## trigonal PbHgS (P3m1)
DFT (PBEsol) results
cell length a: 4.175 Å
lattice constant c: 5.291 Å
crystal density: 9.144 g/cm³
average distance from each atom to its closest neighbor: 2.862 Å
Pb–neighbour distance averaged over the 6 closest atoms: 2.999 Å

## orthorhombic Al₅PAs₄ (Imm2)
PET-MAD-S 1.6 (machine-learned potential) results
elastic Debye temperature θ_D: 406.1 K

## Rb3O4F (I4/mmm)
DFT (PBEsol) results
average DOS within approximately ±0.2 eV of the Fermi level: 1.362 states/eV per atom
shear modulus (VRH average): 10.29 GPa
Young's modulus E in the Hill approximation: 26.98 GPa
C11: 40.55 GPa
C12: 26.78 GPa
C13: 8.18 GPa

## cubic AlCr₆Ge (Pm3̄)
MACE-MPA-0 (machine-learned potential) results
V/N: 12.1 Å³/atom

## Cd3ZnS3Se (Pm)
DFT (PBEsol) results
CBM effective mass: 0.11 mₑ

## trigonal Zn₅CdSe₃Te₃ (P3m1)
HISS+SOC results
calculated E_gap: 0.99 eV

## tetragonal CuSrGe (I4₁md)
hybrid DFT (HSE06) results
average DOS within approximately ±0.2 eV of the Fermi level: 0.391 states/eV per atom

## TiTaSb (I4/mmm), +5.4% shear strain between [001] and [110]
r2SCAN+SOC results
average DOS within approximately ±0.2 eV of the Fermi level: 0.552 states/eV per atom
strain energy per atom: 7.180 meV atom⁻¹
τ: 2.203 GPa

## cubic NiCa₄ (Pm3̄m)
DFT (LDA) results
ΔH_f: -0.05 eV/atom

## rhombohedral Cu₂PtCa (R3m)
DFT (PBEsol) results
average DOS within approximately ±0.2 eV of the Fermi level: 0.371 states/eV per atom
mean carrier speed at the Fermi energy: 6.417 10⁵ m/s
shear modulus (VRH average): 31.10 GPa
Young's modulus E in the Hill approximation: 80.86 GPa
C11: 171.6 GPa
C12: 63.30 GPa

## monoclinic SrAsH (P2₁/m), +1.6% biaxial strain in the (010) plane, other dimensions held
DFT (r2SCAN) results
strain energy per atom: 2.901 meV atom⁻¹
mean in-plane stress σ_∥ (positive = tensile): 1.236 GPa

## orthorhombic MoCu₃N₄ (Pmn2₁)
r2SCAN+rVV10 results
ΔH_f: 0.24 eV/atom

## Y2ScInN4 (R3m)
hybrid DFT (HSE06) results
calculated E_gap: 1.82 eV

## B2 CoGa (Pm-3m), +2% uniaxial strain along [001]
DFT (LDA) results
remark: without LO-TO splitting
highest Γ-point phonon frequency: 254 1/cm

## trigonal Ga₂CrO₄ (P3̄m1)
rVV10 results
minimum optical phonon frequency ω_min at the Γ point (imaginary modes negative): 68.85 1/cm

## cubic HfMgF₆ (Fm3̄m)
TM results
ΔH_f: -3.78 eV/atom

## tetragonal VCu₂AuSe₄ (P4̄2m)
HISS+SOC results
elastic Debye temperature θ_D: 204.2 K

## rhombohedral Ga₄ZnAs₄S (R3m)
DFT (PBEsol) results
CBM effective mass: 0.04 mₑ

## hexagonal Al₂CaO₄ (P6₃22)
MVS results
CBM effective mass: 0.48 mₑ

## BiTe3 (P4/mmm)
DFT (r2SCAN) results
remark: without LO-TO splitting
highest Γ-point phonon frequency: 140 1/cm

## InGa4AlSb6 (P3m1), -3% uniaxial strain along [11-20]
DFT (r2SCAN) results
cell length a: 4.390 Å
lattice constant c: 21.64 Å
crystal density: 5.402 g/cm³
average distance from each atom to its closest neighbor: 2.659 Å
shortest Sb nearest-neighbour distance: 2.643 Å
longest Sb bond length in the first coordination shell: 2.821 Å

## tetragonal Sn₂PtEuSi (I4mm)
LDA (VWN) results
magnetic moment: 1.38 μ_B/atom

## tetragonal CuLaCa₂ (P4mm)
hybrid DFT (HSE06) results
remark: without LO-TO splitting
highest Γ-point phonon frequency: 149 1/cm

## W2Se3Te (P3m1)
rVV10 results
remark: without LO-TO splitting
highest Γ-point phonon frequency: 283 1/cm

## tetragonal IrTa (P4/mmm)
PBEsol+SOC results
elastic Debye temperature θ_D: 327.5 K

## orthorhombic AlTiHf₂C₄ (Pmmm)
SevenNet-l3i5 (machine-learned potential) results
shear modulus (VRH average): 147.0 GPa
Young's modulus E in the Hill approximation: 355.9 GPa
Poisson's ratio (Voigt–Reuss–Hill average): 0.211
aggregate compressional wave velocity V_P: 6.820 km s⁻¹
aggregate shear-wave velocity V_S: 4.129 km s⁻¹
elastic Debye temperature θ_D: 601.0 K

## LiLaS2 (R3m)
WC results
remark: doubtful
CBM effective mass: 1.11 mₑ

## rhombohedral ScSr₂ (R3̄m)
DFT (r2SCAN) results
crystal density: 2.884 g/cm³
average distance from each atom to its closest neighbor: 3.688 Å
cell length a: 3.933 Å
lattice constant c: 28.39 Å
mean distance between the scandium site and the 12 closest atoms: 3.811 Å

## rhombohedral V₂SSeTe₂ (R3m)
r2SCAN+rVV10 results
magnetic moment: 0.33 μ_B/atom

## tetragonal GaAg₂BTe₄ (I4̄)
PBEsol+D3 results
CBM effective mass: 0.09 mₑ

## tetragonal Pd₂Zr₃Hf (P4mm)
BEEF-vdW results
average DOS within approximately ±0.2 eV of the Fermi level: 0.764 states/eV per atom

## tetragonal Pb₂AcKSe₄ (I4/mmm)
DFT (r2SCAN) results
remark: without LO-TO splitting
highest Γ-point phonon frequency: 191 1/cm